bare Pd(111), etch step CH3F(g) → CH3 (on 1 Pd) + F (on 3 Pd) (CH3F breaking its C-F bond), 1.05 nm² cell / RPBE//r2SCAN+rVV10 (remark: not checked against measurements; its electronic state is in doubt) / reaction barrier with respect to the adsorbed reactant: 1.89 eV / ΔETS (relative to the separated reactants): 2.12 eV / activation barrier in the reverse direction: 1.41 eV / effective barrier, defined as the largest rise from any state to a later state: 2.12 eV
polar orthorhombic ZrO2 (space group 29) with cation-site Lu at 18.8% and compensating O vacancies on 4.69% of the O sublattice, stress-free, one quasi-random Zr26Lu6O61 cell, single domain, axis 1 the long one and 3 along the polarization as counted from fluorite / DFT-LDA (remark: not checked against measurements; the polar phase is strongly distorted) / stiffness coefficient C11: 341 GPa / stiffness coefficient C22: 404 GPa / stiffness coefficient C33: 378 GPa / stiffness coefficient C23: 138 GPa / stiffness coefficient C13: 105 GPa / stiffness coefficient C12: 142 GPa
isolated neutral Na–Pt diatomic system, lowest electronic state found, spin-unrestricted / scalar-relativistic r2SCAN / expectation value of S² at a separation of 2 Å: 0.76 / expectation value of S² at a separation of 2.2 Å: 0.76
Cu substituting for Ni at the Σ3 (111)[1-10] symmetric tilt grain boundary in CsCl-type NiAl, one solute atom per 0.57 nm² / r2SCAN meta-GGA (remark: not checked against measurements) / minimum segregation energy over all sites, relative to a substitutional site in bulk NiAl (negative if bound): -0.21 eV
breakdown of CNH2 already adsorbed on Ni/Si-terminated NiSi(111) into NH2* and adsorbed C / harmonic transition-state theory on optB88-vdW//rev-vdW-DF2 (remark: the same calculation in rev-vdW-DF2 missed its lab check on barriers) / log₁₀ of the forward rate constant kf (s⁻¹) at 200 °C: 6.1 / log₁₀ of the forward rate constant kf (s⁻¹) at 300 °C: 7.5 / log₁₀ of the forward rate constant kf (s⁻¹) at 400 °C: 8.5
3C-SiC (space group F-43m), Bi incorporated on the Si sublattice, charge +1, no free-carrier scattering, 1e20 defects/cm³, 300 K, relaxation-time approximation / PBEsol (partly with r2SCAN force constants) + T-matrix and Boltzmann transport (remark: the same calculation in r2SCAN missed its lab check on dopants that give free carriers; the defect's scattering is probably a little low; from a small supercell, whose images affect the defect strongly) / cut-off frequency below which phonon modes account for 50% of the lattice heat conduction: 6.9 THz / cutoff phonon mean free path for 50% accumulation of κ_lat: 70 nm
O3 on a Si0.5Ge0.5(100) slab with Si-bound OH and Ge-bound H on each dimer, on alternating sides of the row, coverage 0.82 per nm², intact / r2SCAN+rVV10 in VASP (remark: not checked against measurements; the gap nearly closes, so it's sensitive to the cell and method; one random arrangement of the alloy; at best metastable, as a reacted form is lower in r2SCAN+rVV10; a bond of the surface opens) / E_ads (negative for stable adsorption): -1.19 eV
TiI4/Al(CH3)3/H2 thermal ALD process for TiAl on Al-terminated γ-TiAl(110), doses: 10 Pa for 2 s then 100 Pa for 10 s then 100 Pa for 10 s, with 5 s purges / a mean-field microkinetic model on optB88-vdW//rev-vdW-DF2 (worse than guessing on published processes) (remark: this model missed its lab check; saturation is unsure, as dense layers rebuild the surface; no growth of TiAl, with solid TiC favoured; that may be false, as this functional puts deposition too far uphill; the outcome rests on a by-product's vapour pressure, which is very unsure) / net GPC (Al, 200 °C): 0.00 atoms/nm² / net GPC (Ti, 200 °C): 0.00 atoms/nm²